Calculated properties

According to LDA, t-HfO2:Sc (P42/nmc) with 6.25% Sc on the cation sublattice and 1.56% charge-compensating V_O on the O sublattice (lattice-matched to the polar phase's (111) plane under -2% biaxial strain, own minimum-energy orientation, cation disorder from a single Hf30Sc2O63 SQS) (remark: not checked against measurements) has a shortest edge length of the pseudo-cubic unit cell of 5.007 Å, an intermediate-length cell edge in the pseudocubic setting of 5.012 Å and a longest pseudocubic axis of 5.108 Å.